bare Ag(111) substrate, ordered monolayer of the carboxylic acid C7H5F9O2 (R-COOH → RCOO* + ½ H2, R = 1H,1H,2H,2H-perfluorohexyl), Γ = 3.47 molecules nm⁻², 1/cell by rev-vdW-DF2 (remark: this kind of calculation missed its lab check; such tilts were far too large) → tail tilt angle θ from the surface normal 40 deg
bare Pt(111), ordered monolayer of the phosphonic acid C18H39O3P (R-PO(OH)2 → RPO3H* + ½ H2, R = octadecyl), 3.75 molecules per nm², 1 per cell by rev-vdW-DF2 (remark: this kind of calculation missed its lab check; such tilts were far too large) → tail tilt angle θ from the surface normal 50 deg
bare Ta(110), ordered monolayer of the amine C4H11N (R-NH2 → RNH2*, R = butyl), 4.35 molecules per nm², 1 per cell by rev-vdW-DF2 (remark: this kind of calculation missed its lab check; such tilts were far too large) → tail tilt angle θ from the surface normal 37 deg
bare ZrN(100) surface, ordered monolayer of the amine C18H39N (R-NH2 → RNH2*, R = octadecyl), Γ = 4.77 molecules nm⁻², 1/cell by rev-vdW-DF2 (remark: this kind of calculation missed its lab check; such tilts were far too large) → tail tilt angle θ from the surface normal 28 deg
rutile GeO$_2$, clean (110) surface, ordered monolayer of the sulfonic acid C10H5F17O3S (R-SO3H → RSO3* + H*, R = 1H,1H,2H,2H-perfluorodecyl, H* on a surface anion), Γ = 2.8 molecules nm⁻², 1/cell by rev-vdW-DF2 (remark: this kind of calculation missed its lab check; sensitive to the slab's thickness; such tilts were far too large) → tail tilt angle θ from the surface normal 46 deg
bare Ni(111), ordered monolayer of the sulfonic acid C6H6O3S (R-SO3H → RSO3* + ½ H2, R = phenyl), 3.21 molecules per nm², 1 per cell by rev-vdW-DF2 (remark: this kind of calculation missed its lab check; such tilts were far too large) → tail tilt angle θ from the surface normal 59 deg